Q: What does HSE06 on r2SCAN geometries give for an O atom (of a hydroxyl; neighbours Ga at 1.85 Å (which has 4 O), In at 2.15 Å (3 O); H at 0.998 Å; 1.0 Å from the defect) at interstitial H (charge -1; as a hydroxyl; nearest metals Ga at 2.5 Å, Zn at 2.5 Å, In at 2.7 Å, Zn at 3.0 Å and In at 3.1 Å) in amorphous InGaZnO4 of low density (5.24 g/cm³) (remark: such values missed their lab check; a learned potential made the glass; it may ionize in a larger cell; metals trap two of the electrons, and in HSE06 such forms are almost never as stable as charge +1; includes a lasting rearrangement of the glass)?
A: The C_Q (e²qQ/h) of ¹⁷O is 7.07 MHz and the quadrupolar asymmetry parameter ηQ is 0.53.